With DFT-r2SCAN, we obtain for LiPa2O5 (lithium protactinium oxide) (space group C2/c, No. 15) a ΔHf of -3.52 eV atom⁻¹.
Calculations on Sb5Se5S2 (space group C2/m, No. 12) with r2SCAN+rVV10 yield a number of electrons in occupied 5s states per Sb atom of 1.9, an antimony 5s band centre (filled states only, Fermi level at zero) of -9.23 eV, a number of electrons in occupied 5p states per Sb atom of 2.5, a number of electrons in occupied 4p states per Se atom of 4.5, a selenium 4p band centre (filled states only, Fermi level at zero) of -3.55 eV and a number of electrons in occupied 3p states per S atom of 4.5.